{"formula": "CaYIr intermetallic", "sg": "F-43m", "case": "(110) face, 21.4 Å thick", "xc": "optB86b-vdW", "remark": "doubtful: it includes the strain energy of another functional's geometry", "surface energy [J/m²]": 1.08}
{"formula": "MnCoFe2Pt4Pd2Ni2", "sg": "Pm", "xc": "hybrid DFT (HSE06)", "net magnetic moment [μB per atom]": 1.41}
{"formula": "barium palladium copper phosphide BaPdCu5P2", "sg": "P4/mmm", "case": "O incorporated on the P sublattice (O_{P}), on 1 of 8 sublattice sites", "xc": "DFT (r2SCAN)", "remark": "doubtful", "substitution energy [eV]": -0.19}
{"formula": "Ti5Ga2Sn intermetallic", "sg": "Fmmm", "xc": "DFT (r2SCAN)", "density of states within about 0.4 eV of the Fermi level [states/eV per atom]": 1.140}
{"formula": "ZrNi8Zn3 intermetallic", "sg": "P3m1", "case": "neutral Zn vacancy (V_{Zn}) (next to 12 Ni and 4 Zn), 36 atoms per supercell", "xc": "HSE12s", "density of states within about 0.4 eV of the Fermi level [states/eV per atom]": 0.566}
{"formula": "MgSc2Fe intermetallic", "sg": "P4/mmm", "case": "(110) face, 4.4 Å thick", "xc": "DFT (r2SCAN)", "remark": "doubtful: the cells may be in different spin or electronic states, so their differences needn't come from the stated change", "surface energy [J/m²]": 1.19}
{"formula": "hafnium zirconium titanium nitride Hf3Zr2TiN6", "sg": "P-3m1", "case": "B incorporated on the N sublattice (B_{N}) (site 3 of 3), on 1 of 24 sublattice sites", "xc": "hybrid DFT (HSE06)", "remark": "doubtful: it includes the strain energy of another functional's geometry", "substitution energy [eV]": 1.86}
{"formula": "PdAuCu3 intermetallic", "sg": "C2/c", "case": "(001) face, 8.7 Å thick", "xc": "EAM (force field)", "surface energy [J/m²]": 1.40}